free-standing wz-ZnO(11-20) (bulk space group P6_3mc, thickness of 10 cation layers) (with 1 HF taken up on each face per 29 Å² cell) was studied in r2SCAN+rVV10 (remark: not checked against measurements), where its surface stress σs parallel to the 5.20 Å side of the cell (+ tensile, − compressive) equals -0.27 N/m, its surface stress component perpendicular to the 5.20 Å axis (positive in tension) equals 0.60 N/m and its magnitude of the shear component of the surface stress along the 5.20 Å axis equals 0.01 N/m. Within r2SCAN+rVV10, a vacuum-separated HfO2 (100) slab containing 6 cation planes and constructed from the nonpolar orthorhombic structure (space group Pbcn) (indexed on a 4.9 × 5.7 × 5.2 Å cell, with 1 × (O replaced by NH) on each face per 30 Å² cell) (remark: not checked against measurements) is found to have a surface stress σs parallel to the 5.20 Å side of the cell (+ tensile, − compressive) of 0.67 N/m, a surface stress component perpendicular to the 5.20 Å axis (positive in tension) of 6.34 N/m and a magnitude of the shear component of the surface stress along the 5.20 Å axis of 0.30 N/m. Within r2SCAN+rVV10, a free-standing (100) film of 8 cation layers cut from tetragonal (P42/nmc) ZrO2 (indexed on a 3.6 × 3.6 × 5.2 Å cell, with 1 × (3 O replaced by 2 N) on each face per 37 Å² cell) (remark: not checked against measurements; it may have no barrier to the lower form; only metastable) is found to have a surface stress σs parallel to the 5.20 Å side of the cell (+ tensile, − compressive) of -2.26 N/m, a surface stress component perpendicular to the 5.20 Å axis (positive in tension) of 3.99 N/m and a magnitude of the shear component of the surface stress along the 5.20 Å axis of 0.06 N/m.